Simulation summary

| Crystal | Symmetry | Case | Theory | Result | observed |
|---|---|---|---|---|---|
| LiInTe2 | R-3m | - | PBEsol | mean Fermi speed 3.789 10⁵ m/s; Voigt–Reuss–Hill shear modulus 20.52 GPa; aggregate Young's modulus Y (VRH) 51.41 GPa; c$_{11}$ 71.00 GPa; c$_{12}$ 24.82 GPa; c$_{13}$ 20.67 GPa | - |
| cubic SrTiO3 | Pm-3m | at 4.5 GPa | MACE-MPA-0 (machine-learned potential) | Voigt–Reuss–Hill shear modulus 115.0 GPa; aggregate Young's modulus Y (VRH) 287.3 GPa; c$_{11}$ 347.9 GPa; c$_{12}$ 112.9 GPa; c$_{44}$ 113.3 GPa; Poisson's ratio (Voigt–Reuss–Hill average) 0.250 | SrTiO3 (Pm-3m) at ambient pressure: shear modulus = 115 GPa, Young's modulus = 267 GPa, C11 = 318.1 GPa (single crystal, 293 K, ultrasonic), C44 = 123.6 GPa (single crystal, 293 K, ultrasonic), Poisson's ratio = 0.23; SrTiO3 (cubic, Pm-3m) at ambient pressure: C12 = 100.64 GPa (single crystal, 298 K) |
| CdCl2-type NiCl2 | R-3m | - | B3LYP | magnetic moment 0.7 Bohr magnetons per atom | - |
| ordered Hf$_{0.5}$Zr$_{0.5}$Se$_{2}$ | R$\bar{3}$m, no. 166 | -3% equibiaxial strain in (0001) | PBEsol | out-of-plane strain ε$_{⊥}$ for the (0001) orientation 4.658 % | - |